Computed values

Compound, Symmetry, System, Theory, Result
cubic magnesium silicide, -, "(111) biaxial strain, ε_∥ = +2%, ε_⊥ = 0", AM05, "energy relative to the unstrained cell 6.810 meV/atom; mean in-plane stress, positive in tension 2.580 GPa"
ordered Mg0.5Zn0.5S, "R3m, No. 160", lattice parameters set to MgZnSe2 values, HSE06+BSE, refractive index at 589 nm with excitons 2.533
CSY2, "R-3m, No. 166", -, DFT (r2SCAN), lattice constant a 3.720 Å; lattice constant c 19.07 Å; density 4.837 g/cm³; mean distance to the nearest neighbour 2.606 Å; mean distance from S to its 6 nearest neighbours 2.825 Å
GaHf2Zn3, "R-3m, No. 166", -, DFT (r2SCAN), "density of states within about 0.2 eV of the Fermi level 0.716 states/eV per atom; Drude plasma energy (mean over directions) 4.241 eV; Drude plasma energy (in the basal plane) 4.231 eV; Drude plasma energy (along c) 4.260 eV; resistivity times mean free path, ρλ (mean over directions) 12.28 10⁻¹⁶ Ω m²; resistivity times mean free path, ρλ (in the basal plane) 12.38 10⁻¹⁶ Ω m²"
B11 AuTi, "P4/nmm, No. 129", strained +1.12% in shear between [110] and [001], DFT (r2SCAN), lowest optical phonon at the zone centre (negative if imaginary) 100.0 cm⁻¹
Al4Bi2InP3, "R3m, No. 160", -, DFT-PBEsol, formation energy -0.15 eV/atom
AuO6Sr2Y, "Fm-3m, No. 225", -, DFT-PBEsol, volume 13.9 Å³/atom
ordered AlAs0.5Sb0.5, "P3m1, No. 156", "(10-10) biaxial strain, ε_∥ = -3.6%, ε_⊥ = 0", PET-MAD-S 1.6 (machine-learned potential), "energy relative to the unstrained cell 32.72 meV/atom; mean in-plane stress, positive in tension -5.982 GPa"